DFT results

## Au2CsNa (Pnma)
r2SCAN results
total magnetic moment per atom: 0.00 Bohr magnetons per atom

## L21 Cu2GaSc
PBEsol results
G-modulus: 46 GPa
modulus of elasticity in tension: 121 GPa